{"compound": "OH-terminated α-cristobalite SiO2(101) with 4.9 single Si-OH groups per nm²", "system": "band of the O-H stretch of OH bonded to Mg and Si (one mode per cell) at the reacting site after the step O-SiMe3* + MgCp2 → O-Mg(C5H5)* + Si(C5H5)Me3 (earlier: SiMe3(NMe2) binds at O-H and loses NMe2 as HNMe2), 1.6 nm² cell", "method": "rev-vdW-DF2", "remark": "such values missed their lab check in r2SCAN+rVV10; the product may have lower forms", "harmonic normal-mode frequency [cm⁻¹]": 3628}